Within r²SCAN on PBEsol geometries, randomly located oxygen interstitial defects (O_i) in Al3Zr (I4/mmm, #139) (tetragonal D0_23, ratio of defects to lattice sites 2.9:100) is found to have a Fermi-level DOS per atom of 0.27 states/(eV atom). gaseous AlMe2(NH2) (name: amidodimethylaluminium) was studied in ωB97M-V//ωB97X-D3(BJ), where its N 2p character of the orbital vacated on vertical ionization equals 81 %, its C 2p character of the orbital vacated on vertical ionization equals 9 %, its Al 3p character of the orbital vacated on vertical ionization equals 7 % and its r_rms (ionized orbital, vertical ionization) equals 1.5 Å. Within rev-vdW-DF2, the reaction of adsorbed SiCH3 with adsorbed H to form adsorbed CH4 and adsorbed Si on Si-terminated PtSi(011) (indexed with b < a < c) is found to have a r(C···Si) of the scissile bond in the transition structure of 2.38 Å, a C-H bond length in the transition state (forming bond) of 1.48 Å, an imaginary frequency of the transition state (magnitude, rigid slab) of 1288 1/cm, a net adsorbate charge at the transition state from Bader analysis of 0.23 e and a zero-point energy correction to the forward activation energy of -0.08 eV. The initial uptake of MoO2Cl2 after the inhibitor butanethiol (100 Pa; a layer with a one-molecule gap in each cell wherever it stays) on bare copper(111) versus amorphous HfO2, OH coverage 6.7 nm⁻² (precursor pressure of 10 Pa) was studied in transition-state theory on rev-vdW-DF2//r²SCAN+rVV10 (no better than guessing on published processes) (remark: this method missed its lab check on sticking probabilities; first steps on ideal surfaces, not a film's selectivity; one patch of a glass that a learned potential made; the limits are for a further step that takes 1 s or no time; this approach missed its lab check on selectivity), where its minimum log10 ratio of the uptake rate on Cu(111) to that on HfO2 at 250 °C equals -11.1 and its upper bound of log_10(r_Cu(111)/r_HfO2), r = uptake rate, at 250 °C equals -0.5. Within LAK on r²SCAN geometries, an O atom (neighbours Ga at 1.93 Å (which has 4 O), Zn at 1.98 Å (4 O), Zn at 1.99 Å (5 O), In at 2.17 Å (6 O); 2.52 Å from the defect) at an O vacancy (charge 0; the missing O was bonded to 1 In, 1 Ga and 2 Zn; nearest metals Zn at 1.5 Å, Ga at 1.7 Å, In at 1.9 Å, Zn at 2.6 Å and Zn at 3.6 Å) in amorphous In-Ga-Zn oxide (In:Ga:Zn = 2:1:2) (remark: such values missed their lab check; a learned potential made the glass) is found to have a C_Q(¹⁷O) of -0.63 MHz and a quadrupole asymmetry parameter η of 0.85. Within transition-state theory on HSE06-D3(BJ)//r²SCAN+rVV10 with a ωB97M-V cluster correction, the reaction H2S(g) → SH* + H* (dissociative adsorption) at the two atoms of one dimer (bare Si and bare Si) on 2×1-reconstructed Si(001), otherwise H-terminated (in-plane supercell area 2.36 nm²) (remark: r2SCAN+rVV10 missed its lab check on barriers) is found to have a log10 of the gas-surface reaction rate in s⁻¹ per free site at a reactant gas pressure of 1 Torr and 800 °C of 4.6, a log10 of the gas-surface reaction rate in s⁻¹ per free site at a reactant gas pressure of 1 Torr and 1000 °C of 4.3, a log10 k (s⁻¹) for barrier crossing from the adsorbed state, 400 °C of 10.7, a log10 k (s⁻¹) for barrier crossing from the adsorbed state, 600 °C of 11.0, a log10 k (s⁻¹) for barrier crossing from the adsorbed state, 800 °C of 11.1 and a log10 k (s⁻¹) for barrier crossing from the adsorbed state, 1000 °C of 11.2. the gas-phase ligand exchange SiCl(CH3)3 + Al(CH3)3 → Si(CH3)4 + Al(CH3)2Cl was studied in transition-state theory with Eckart tunneling on ωB97M-V//ωB97X-D3(BJ) (remark: not checked against measurements), where its log10 of the per-collision reaction probability at 100 °C in the high-pressure limit equals -19.2, its log10 of the per-collision reaction probability at 200 °C in the high-pressure limit equals -16.4, its log10 of the per-collision reaction probability at 300 °C in the high-pressure limit equals -14.6 and its log10 of the per-collision reaction probability at 400 °C in the high-pressure limit equals -13.3. A C atom (in a molecule with no bond to the surface; bonded to 3 H and C) of intact adsorbed RuCpEt(CO)2 on non-crystalline SiO2 carrying 4.1 OH per nm² of surface (θ = 0.69 nm⁻²) was studied in r²SCAN on r²SCAN+rVV10 geometries (remark: one small patch, and a learned potential made the glass; the surface is metastable, as it has a lower form), where its Q_Bader of C (ground state) equals -0.04 e, its Bader charge of C with the core hole (hole charge included) equals -1.11 e and its Bader electron gain ΔN of the adsorbate in response to core ionization (overestimates the transferred charge) equals 0.04. An O atom (bonded to 1 In and 2 Ga; 3.83 Å from the defect) at interstitial H (charge +1; as a hydroxyl; nearest metals In at 2.6 Å, Zn at 2.6 Å, Ga at 2.7 Å, In at 2.8 Å and Zn at 2.8 Å) in a-InGaZnO4 at a low density of 5.24 g/cm³ was studied in HSE06 on r²SCAN geometries (remark: such values missed their lab check; a learned potential made the glass), where its C_Q(¹⁷O) equals 4.84 MHz. The reaction [C6H17N2Si]* + RuCp2 → C5H5* + [C6H17N2Si]Ru(C5H5)* (RuCp2 = bis(cyclopentadienyl)ruthenium) at a full inhibitor layer of bis(dimethylamino)dimethylsilane (bound by SiMe2(NMe2)2 → SiC6H17N2* + ½ H2; 1.9 per nm²), less one molecule per cell, on clean (0001) surface of ruthenium (supercell area 1.57 nm², p_gas = 10 Pa) was studied in transition-state theory on r²SCAN+rVV10 (remark: not checked against measurements; from a constrained structure, not a true saddle; the product can fall back, so it assumes a further step that takes 1 s; with estimated vibrations), where its log10 of the net rate per site in s⁻¹ at 150 °C, ignoring competing reactions equals -13.7, its log10 of the net rate per site in s⁻¹ at 250 °C, ignoring competing reactions equals -13.7 and its log10 of the net rate per site in s⁻¹ at 350 °C, ignoring competing reactions equals -13.6. Within ωB97M-V//ωB97X-D3(BJ), gaseous Zr(MeCp) (name: (methylcyclopentadienyl)zirconium) (remark: spin-contaminated) is found to have a weight of Zr-centered 5s orbitals in the relaxed anion's excess-electron orbital of 74 %, a contribution from outside the free atoms' occupied shells to the extra electron's orbital in the optimised anion of 23 % and a root-mean-square orbital radius r_rms of the excess electron (relaxed anion) of 2.9 Å. cubic ReO3 (r²SCAN geometry) was studied in LAK + Boltzmann transport with a constant mean free path (remark: the same calculation in r2SCAN missed its lab check), where its 1/(e·abs(mean RH)) at 295 K equals 2.54 ×10²² cm⁻³ and its Hall mobility at 295 K normalized to a 1 nm mean free path equals 1.91 cm2/V·s. the Si-terminated CoSi2(111) surface with one Si atom at 4.5 Å depth replaced by H (H sits at the side of the vacancy, whose formation is included) was studied in rev-vdW-DF2, where its h_H above the clean-surface top atomic plane equals -5.20 Å, its shift of H from its lattice site equals 1.06 Å, its nearest-neighbor H–Si distance equals 1.72 Å, its nearest-neighbor H–Co distance equals 1.74 Å, its Bader charge on H equals -0.36 e and its maximal displacement magnitude among host atoms equals 0.20 Å. Within r²SCAN+rVV10, polar orthorhombic (Pca21) HfO2 with Y on 12.5% of the cation sites and F on 6.25% of the anion sites (cell and ions relaxed to zero stress, single Hf28Y4O60F4 SQS cell) is found to have a crystal volume per cation-sublattice site of 33.96 Å3 and an average anion off-centering along the polar direction, relative to the fluorite sites of 0.281 Å. polar orthorhombic ZrO2 whose cation sites are 6.25% Gd and 3.12% Ge, with 1.56% of the O sites vacant to compensate (σ = 0, Zr29Gd2GeO63 SQS (one configuration), monodomain, direction 1 = longest axis, direction 3 = +P defined from the fluorite structure) was studied in r²SCAN (remark: not checked against measurements), where its piezoelectric stress coefficient e31 equals -1.01 C/m², its piezoelectric stress coefficient e32 equals -1.51 C/m², its piezoelectric stress coefficient e15 equals 0.04 C/m² and its piezoelectric stress coefficient e24 equals 0.84 C/m². An O atom (bonded to 4 Al at 1.80 to 2.25 Å; 4.6 Å from the defect's centre; 1.3 Å into the amorphous Al2O3 from the interface) at an O vacancy (charge 0; 0.5 Å into the amorphous SiO2 from the interface) in a stack of amorphous Al2O3 film on amorphous SiO2 was studied in HSE06 ΔSCF (remark: atoms' shifts narrowly missed their lab check; one small model of the interface), where its O 1s BE shift vs. the same atom without the defect equals 0.10 eV. a regular Si-Si bond with added H and OH near the interface of nitrided SiO2 on Si(001) (1.2 Å on the silicon side of interface no. 1) was studied in TASK (remark: one site in one model; a metastable level in HSE06; a lower structure may be missing; includes a wider rearrangement of the stack; the same calculation in HSE06 missed its lab check), where its thermodynamic transition level ε(+2/+1) relative to the Si valence band maximum equals 0.86 eV. Within r²SCAN, one added water molecule (whole or as two hydroxyls) in amorphous Ga-Zn oxide (Ga:Zn = 1:5) (charge 0, as two hydroxyls, with O bonded to Ga at 1.83 Å, Zn at 1.89 Å, and O bonded to Zn at 1.97 Å, Zn at 2.07 Å) (remark: a learned potential made the glass) is found to have a highest local vibrational mode frequency of the defect (harmonic, frozen host) of 3717 1/cm and an average Bader charge of those O atoms of -1.27 e. SiGe (F-43m) with Bi replacing 3.7% of the Si atoms (8.7×10²⁰ cm⁻³) (ordered alloy, periodically repeated neutral dopants, lattice constants fixed at the undoped r2SCAN values, no SOC) was studied in r²SCAN (remark: the same calculation in HSE06 missed its lab check; the Fermi level is uncertain), where its EF relative to the VB edge equals 0.989 eV. The reaction Mo(CO)6 → MoC6O6(NH2)* (in which the surface's Si-N bond parts, with what it took from the surface in brackets) at a full inhibitor layer of HCOOH (bound by HCOOH + NH2* → CHO2* + NH3; 4.3 per nm²) on NH2/NH-terminated amorphous Si3N4 (4.3 NH2/nm², 4.3 NH/nm²) (in-plane cell area 1.16 nm²) was studied in ωB97M-V//r²SCAN+rVV10 (remark: not checked against measurements; its edge-sharing tetrahedra may be unusually reactive; one patch of a glass that a learned potential made; the slab has a lower form), where its ΔETS (vs. separated reactants) equals 0.97 eV, its activation barrier relative to the adsorbed state equals 1.59 eV, its transition-state energy difference between the inhibited and uninhibited surfaces (inhibited − uninhibited, each at its best site) equals -0.19 eV and its reaction energy from the separated reactants to the adsorbed products equals -0.50 eV. the aqueous SiH(SiH3)2–Cl + F⁻ reaction (Si–Cl scission, cluster model of Si after halogen etching) (3 added explicit waters, c(etchant) = 1 mol/L, along the associative path) was studied in DLPNO-CCSD(T)/CBS//B3LYP-D4 plus ωB97M-V/SMD solvation (remark: this method missed its lab check; rough, as its top isn't a saddle), where its Gibbs energy of activation at 25 °C taken as the largest increase from the reactants or any preceding minimum equals 36.0 kJ/mol and its log10 of the pseudo-first-order Eyring rate constant per bond in s⁻¹ at 25 °C and 1 mol/L etchant equals 6.5. Within PBE0-D3(BJ)/SMD//B3LYP-D4 with 12 explicit outer waters, the aqueous half-reaction [Cu(C2H8N2)(H2O)3]²⁺ + e⁻ ⇌ [Cu(C2H8N2)(H2O)]⁺ + 2 H2O (ligand, in any protonation state: ethylenediamine) (remark: the method's mean absolute error on like measurements is 0.19 V) is found to have a standard potential E° vs. SHE of -0.16 V. Within PBEsol on r²SCAN geometries, silicon impurity atoms dissolved in Nb (Im-3m, #229) (remark: the same calculation in r2SCAN missed its lab check) is found to have an equilibrium interstitial diffusion activation energy Q, measured from its lowest-energy site of 3.13 eV. the reaction Ni(CH2CHCH2)Cp(g) + SiH4(g) → NiSi(s) + CpH(g) + CH3CHCH2(g) + H2(g) was studied in ωB97M-V with measured sublimation enthalpies and rev-vdW-DF2's formation energy of the solid (remark: this method missed its lab check), where its reaction enthalpy at 298 K equals -2.74 eV.